Simulation summary

Crystal, Space group, Method, Result
Mn6Co5Ga, Cmmm, DFT-r2SCAN, local magnetic moment on Ga -0.16 μ_B
KNaCmF6, "P-3, trigonal", DFT-r2SCAN, Cm magnetic moment 5.63 μ_B
RbMgVI6, "C2, monoclinic", r²SCAN+U+rVV10, local magnetic moment on V 2.01 μ_B
C12H22Cl2CoN2O12, "P-1, triclinic", r²SCAN+U+rVV10, local magnetic moment on Co 2.65 μ_B